Computed values

Ti at the Σ5 (210)[001] symmetric tilt grain boundary in bcc Mo, substituting on the most compressed Mo site, one solute atom per 0.89 nm²; r²SCAN (remark: this method missed its lab check); E<sub>seg</sub> relative to a substitutional site in bulk Mo (negative if bound) 0.26 eV
surface reaction TaH<sub>2</sub>(a) → TaH(a) + H(a) on the N termination of ε-TaN(10-11); rev-vdW-DF2 (remark: this method missed its lab check; no saddle, as the path falls straight to the products); forward barrier on the proposed reaction coordinate, measured from the adsorbed reactant 0.43 eV
Li/1T-SnS<sub>2</sub> monolayer with one upper-face S monovacancy (one Li atom, no substrate); r2SCAN+rVV10 (remark: this method missed its lab check); adsorption energy at the most stable site, relative to the isolated atom (positive = bound) 3.25 eV; transition-state energy for penetration relative to the free atom -1.15 eV; energy change on moving one Li atom from the bulk to its most stable site -1.63 eV; energy of the penetration transition state referenced to bulk Li 0.47 eV; energy at the most stable site relative to an adatom on the pristine sheet -0.49 eV; energy of the penetration transition state referenced to the adatom on the pristine sheet 1.61 eV
gas-phase reaction [In(OEt)3]2 → 2 In(OEt)3; ωB97M(2)//PBE0-D3(BJ) (remark: not checked against measurements); dissociation enthalpy (T = 298 K) 232.4 kJ mol⁻¹
HF adsorbed on bare Nb(110), coverage 0.81 per nm², intact; rev-vdW-DF2 (remark: at best metastable, as a reacted form is lower in r2SCAN+rVV10); shortest F(adsorbate)-Nb(surface) bond length 2.43 angstrom
amorphous oxide with a metal composition of In:Ga:Zn = 5:1:3, O atom (bonded to 4 In at 2.16 to 2.24 Å), pristine, quenched model 3; r²SCAN (remark: such values missed their lab check; a learned potential made the glass); ¹⁷O NMR quadrupolar coupling parameter C_Q 2.30 MHz; EFG asymmetry parameter η 0.70
zinc-blende silicon carbide, Hf substituting for Si, atoms exchanged with reservoirs of the pure elements; r2SCAN with HSE06 band edges (remark: not checked against measurements); defect formation energy at mid-gap 1.76 eV; preferred defect charge q with the electron chemical potential at mid-gap 0.00 e
NO on Ru(10-11), periodic surface cell of 0.93 square nanometres; rev-vdW-DF2; average adsorption energy per adsorbate at a coverage of 1.1 nm⁻² (negative if bound) -3.06 eV; average adsorption energy per adsorbate at a coverage of 3.2 nm⁻² (negative if bound) -3.07 eV; average adsorption energy per adsorbate at a coverage of 4.3 nm⁻² (negative if bound) -3.04 eV; average adsorption energy per adsorbate at a coverage of 7.6 nm⁻² (negative if bound) -2.88 eV; average adsorption energy per adsorbate at a coverage of 8.6 nm⁻² (negative if bound) -2.88 eV; average adsorption energy per adsorbate at a coverage of 9.7 nm⁻² (negative if bound) -2.85 eV
W(110), with half a layer of O in threefold hollows (2×1), butanethiol adsorbed, 1.13 nm² cell; transition-state theory on rev-vdW-DF2//r2SCAN+rVV10 (remark: not checked against measurements); molecular desorption activation energy from the local Arrhenius slope at 250 °C 1.13 eV; log10[k<sub>des</sub>,mol (s⁻¹)] at 150 °C 4.3; log10[k<sub>des</sub>,mol (s⁻¹)] at 250 °C 6.9; log10[k<sub>des</sub>,mol (s⁻¹)] at 350 °C 8.6; log10[k<sub>des</sub>,mol (s⁻¹)] at 450 °C 9.9
reaction 13/5 Al(CH3CH(CH2)CH3)3(g) + Ni(CH2CHCH2)Cp(g) → NiAl(s) + 8/5 AlCp(g) + 39/5 CH3C(CH2)CH3(g) + 49/10 H2(g); RPBE//rev-vdW-DF2 (remark: this method missed its lab check, putting depositions too far uphill); electronic energy change of the reaction, ΔE 3.23 eV; Gibbs free energy of reaction at 200 °C and 1 bar partial pressure of each gas -5.45 eV; Gibbs free energy of reaction at 300 °C and 1 bar partial pressure of each gas -6.98 eV; Gibbs free energy of reaction at 400 °C and 1 bar partial pressure of each gas -8.52 eV
amorphous Al<sub>2</sub>O<sub>3</sub> with 7.2×10¹⁴ OH/cm², reaction [C5H7O2]* + Ru(tmm)(CO)3 → [C5H7O2]Ru(tmm)(CO)2* + CO (Ru(tmm)(CO)3 = tricarbonyl(trimethylenemethane)ruthenium) at a full inhibitor layer of acetylacetone (enol) (bound by Hacac + OH* → C5H7O2* + H2O; 3.6 per nm²), 1.11 nm² periodic slab model; optB88-vdW//r2SCAN+rVV10 (remark: not checked against measurements; an unconfirmed saddle; one patch of a glass that a learned potential made; the slab has a lower form); ΔE‡ relative to the separated reactants 0.96 eV; reaction barrier from the adsorbed state 1.68 eV
initially bare Si0.5Ge0.5(100), with buckled dimers (p(2×2)), after adsorbing 13.1 F per nm², reaction 1/2 F2(g) → F(surface), in-plane supercell area: 1.23 nm2; RPA@PBEsol//r2SCAN+rVV10 (remark: r2SCAN+rVV10 missed its lab check on metals; a rebuilt layer, which a real surface needn't reach; one random arrangement of the alloy); average reaction energy from zero to this coverage -4.20 eV
a free-standing (011) film of 3 cation layers cut from monoclinic (P21/c) HfO2, bare; r2SCAN+rVV10 (remark: not checked against measurements); effective coordination number (ECoN) of cation layer 1 from the higher-vacuum-level surface 5.1; effective coordination number (ECoN) of cation layer 2 from the higher-vacuum-level surface 5.7; effective coordination number (ECoN) of cation layer 3 from the higher-vacuum-level surface 4.6
AB-type thermal ALD of PtSi (A = PtCl2(CO)2, B = SiH3CH3) on Si-terminated PtSi(011) (cell axes b < a < c), doses: 10 Pa for 2 s then 100 Pa for 10 s, with 5 s purges; a mean-field microkinetic model on optB88-vdW//rev-vdW-DF2 (worse than guessing on published processes) (remark: this model missed its lab check; growth from the precursor alone may be false; the model has no sink for the precursor's carbon, so any that stays limits growth; some by-products' volatility is assumed; saturation is unsure, as dense layers rebuild the surface; no growth of PtSi, with solid C favoured; that may be false, as this functional puts deposition too far uphill); net Pt atom uptake per ALD cycle at 100 °C 0.00 atoms/nm²; net Si atom uptake per ALD cycle at 100 °C 0.00 atoms/nm²
aqueous cleavage of the Si-O bond of SiF3-OSO2OH (a cluster model of SiO2 in sulfuric acid) by acid hydrolysis with H3O⁺, associative pathway, 3 additional explicit waters, etchant concentration 1 mol/L; LC-ωPBE-D3(BJ)/SMD//B3LYP-D4 (remark: this method missed its lab check; the change with temperature is unreliable; a lower path may exist; probably too high, as the hydronium must stay beside the bond); decadic logarithm of the Eyring–Polanyi rate per bond in s⁻¹ at 80 °C with etchant at 1 mol dm⁻³ 8.5; decadic logarithm of the Eyring–Polanyi rate per bond in s⁻¹ at 160 °C with etchant at 1 mol dm⁻³ 7.2
amorphous oxide with a metal composition of In:Ga:Zn = 5:1:6, O atom (bonded to 1 In and 3 Zn; 2.60 Å from the defect) at an O vacancy holding one H (charge +1; as H on metal; the missing O was bonded to 1 In and 3 Zn; nearest metals Zn at 1.8 Å, In at 2.1 Å, Zn at 2.4 Å, Zn at 2.4 Å and In at 3.6 Å); HSE06 on r2SCAN geometries (remark: such values missed their lab check; a learned potential made the glass); ¹⁷O NMR quadrupolar coupling parameter C_Q 4.01 MHz
transition state of the gas-phase ligand exchange Cu(dmap)2 + AlH3 → CuH(dmap) + AlH2(dmap), doublet path; dmap: 1-dimethylamino-2-propoxide; ωB97X-D3(BJ); abs(ν<sub>imag</sub>) 56 cm⁻¹; length of the additional Cu-Al bond between the two reactants 2.75 angstrom; Mayer bond order for the additional inter-reactant Cu-Al bond 0.21; sum of Hirshfeld charges on the atoms of the first reactant 0.28 e; excess of spin-up over spin-down electrons on the first reactant's atoms 0.97
isolated slab with 5 metal-atom layers built from bulk P42/nmc Hf<sub>0.5</sub>Zr<sub>0.5</sub>O<sub>2</sub> in the (101) orientation, orientation given in the axes of a 3.6 × 3.6 × 5.2 Å cell, Hf planes alternating with Zr planes, 4 HF per surface, in-plane cell area 45 Å²; r2SCAN on r2SCAN+rVV10 geometries (remark: not checked against measurements); bulk energy difference ΔE, parent phase minus monoclinic (P21/c) phase 114.1 meV per cation
zinc-blende indium antimonide, Ni substituting for In; DD-RSH-CAM (remark: a further charge may be stable; this method missed its lab check); most positive stable charge 0.00 e; lower limit of the stable charge states -1 e
EtCOOH adsorbed on bare RuO2(110), coverage 0.85 per nm², intact; r2SCAN+rVV10 (remark: the slab's magnetism is unchecked; the slab's magnetism is probably much exaggerated; at best metastable, as a reacted form is lower in r2SCAN+rVV10); surface deformation energy 0.14 eV; energy cost of distorting the adsorbate from its free geometry to its adsorbed geometry 0.42 eV; ΔE<sub>int</sub> of the deformed adsorbate and slab -2.46 eV; nonlocal dispersion contribution to the adsorption energy -0.34 eV
a Ge dangling bond (backed by three Ge) near the interface of GeO2 on Ge(001), 1.5 Å into the Ge from interface 2, total charge 0, reaction: Ge• + H2 → Ge-H + H; LC-ωPBE (remark: one path at one site in one model; the released atom ends up bonded, not free; not checked against measurements); E<sub>a</sub>,rev 0.36 eV
ScCl<sub>3</sub>···HI precursor complex on the gas-phase protolysis pathway to ScCl<sub>2</sub>I + HCl, singlet state; ωB97X-D3(BJ); entropy relative to the separated reactants at 298 K and 1 bar -117.4 J/(mol K); sum of Hirshfeld charges on the atoms of the first reactant -0.33 e
N in place of O at the 180° domain wall on (100) in tetragonal PbTiO3, with a and b clamped to SrTiO3, charge -1, defect at (0.5, 0.5, 0) of the non-polar parent's cell, one defect per 65 Å² of wall; r2SCAN+rVV10; shortest bond distance around N at the energetically preferred domain-wall site 1.81 angstrom; net Bader charge of N at its preferred position at the wall -1.48 e; shortest bond distance around N in the more stable domain 1.78 angstrom; Bader atomic charge of N in the domain where it is most stable -1.46 e
bare Ir(111), Cl atom (bonded to 3 Ir of the surface) of the adsorbed product of the step AlCl3 → AlCl2* + Cl*, coverage 0.98 per nm²; PBEsol ΔSCF on r2SCAN+rVV10 geometries (remark: not checked against measurements; the product may have lower forms); Cl 2p3/2 CLS vs. Al-bonded Cl in gas-phase AlCl<sub>3</sub> (WF of the adsorbate-free surface added) -1.91 eV
diamond cubic silicon, In–vacancy pair (v<sub>Si</sub>–In<sub>Si</sub>), charge 0, spin 1/2, about C2h symmetry, nucleus: In with 6 Si at 2.85 to 2.87 Å, part of the defect, 2.85 Å from the atom with the most spin; PBEsol on HSE06 geometries (remark: sensitive to the k-mesh); Voronoi spin population of the atom 0.011 electrons
wet-chemical oxidation of SiGe by aqueous H<sub>2</sub>O<sub>2</sub> as modeled at the Ge-Ge bond of the GeH(SiH<sub>3</sub>)<sub>2</sub>-GeH<sub>3</sub> cluster, oxidation in a single elementary step, 1 molar etchant, 3 more waters included explicitly; ωB97M-V/C-PCM//B3LYP-D4 (remark: this method missed its lab check); reactant-complex free energy at 25 °C, referenced to the free reactants 42.4 kJ mol⁻¹; Gibbs free energy of the product complex relative to the separated reactants at 25 °C -304.6 kJ mol⁻¹
gaseous MgCl(SH), name: chloro(sulfanyl)magnesium; PBE0-D3(BJ)//ωB97X-D3(BJ) (remark: not checked against measurements); vertical ionization potential 9.79 eV; adiabatic ionization energy (AIE) 9.57 eV; EA_vert 0.47 eV; adiabatic electron affinity (EA_a) 1.08 eV; first VDE of the corresponding monoanion 1.80 eV
cubic Zr<sub>3</sub>Al intermetallic (Pm-3m, no. 221); LAK (remark: not checked against measurements); ρ₀λ figure of merit in the constant-mean-free-path approximation 14.4 ×10⁻¹⁶ Ω m²
hydroxylated α-cristobalite SiO<sub>2</sub>(101) (single silanols, 4.9 OH/nm²), C atom (in C6H20HfN3O3Sn; bonded to 3 H and N; C-N 1.45 Å; one of 4 alike) of the adsorbed product of the step Sn-O-H* + Hf(NMe2)4 → Sn-O-Hf(NMe2)3* + HNMe2 (earlier: SnCl4 binds at O-H and loses Cl as HCl, then H2O replaces the grafted group's Cl with OH, releasing HCl (three times)), 0.61 nm⁻² coverage; r2SCAN ΔSCF on r2SCAN+rVV10 geometries (remark: its lab check passed, but had no case like this; the product may have lower forms); C 1s binding energy (referenced to the vacuum level of the adsorbate-free surface, calibrated to one measured line) 291.08 eV
low-density a-InGaZnO<sub>4</sub> (ρ = 4.75 g/cm³), O atom (bonded to 2 Ga and 1 Zn at 1.84 to 1.95 Å), pristine, quenched model 5; r2SCAN with semicore states (remark: such values missed their lab check; a learned potential made the glass); ¹⁷O NMR quadrupolar coupling parameter C_Q 5.07 MHz
the reaction SiCl2OC(CH3)(CHC(CH3)(O))* → SiClOC(CH3)(CHC(CH3)(O))* + Cl* on Si-terminated NiSi2(111); harmonic transition-state theory on optB88-vdW//rev-vdW-DF2 (remark: the same calculation in rev-vdW-DF2 missed its lab check on barriers); 200 °C forward rate constant, log10(k/s⁻¹) 4.9; 300 °C forward rate constant, log10(k/s⁻¹) 6.3; 400 °C forward rate constant, log10(k/s⁻¹) 7.2; log10 of the site-normalized backward rate constant in s⁻¹ at unit coverages, 300 °C 5.8
gas-phase reaction Pt(CH3)2(CO)2 → Pt(CH3)2(CO) + CO; ωB97M-V//PBE0-D3(BJ) (remark: not checked against measurements); ΔH<sub>rxn</sub> at 298 K 135.8 kJ mol⁻¹